At the r2SCAN+rVV10 level, the nonpolar orthorhombic Pbcn polymorph of HfO2 at an Si cation fraction of 6.25% (film constrained in plane to the (001) net of the polar phase, biaxially strained by -3%, own lowest-energy orientation, alloy modeled by one Hf30Si2O64 SQS) shows a mean Bader charge on Si atoms of 3.32 e, a mean Bader charge on Hf atoms of 2.73 e and a mean Bader charge on O atoms of -1.39 e.